When TaAu$_5$ (space group C2/m) is calculated with r2SCAN+rVV10, the E$_f$ is 0.02 eV/atom.
When CaPb$_4$Se$_3$S$_2$ (space group Cm) is calculated with r²SCAN, the E$_f$ is -1.01 eV/atom.
We ran MACE-MPA-0 (machine-learned potential) on ditantalum silicide (space group I4/mcm) (+2.4% strain along [100], no Poisson relaxation) and found that its min. optical phonon freq. at Γ (imag. as negative) is 78.82 cm-1.
When KNaCu$_2$Se$_2$ (space group P$\bar{3}$m1) (under biaxial strain of -3% in the (0001) plane, other dimensions fixed) is calculated with r²SCAN, the computed band gap is 0.68 eV.
When Al5N4Sb (space group R3m) is calculated with PBEsol, the density of electronic states g(E) within roughly 0.2 eV on either side of the Fermi level is 0.097 states/eV per atom.
We ran LDA (VWN) on BiTeF (space group P3m1) (+1.6% uniaxial strain along [11-20]) and found that its computed band gap is 1.00 eV.
We ran rMS-RPBEl on α-silver gallium oxide (+2.25% [1$\bar{1}$00]/[11$\bar{2}$0] shear strain) and found that its total energy per atom referenced to zero strain is 0.985 meV atom⁻¹ and its shearing stress is 1.321 GPa.
When Be$_2$Zn$_3$CdSe$_2$Te$_4$ (space group C2) is calculated with r²SCAN, the V/N is 25.5 Å³ per atom.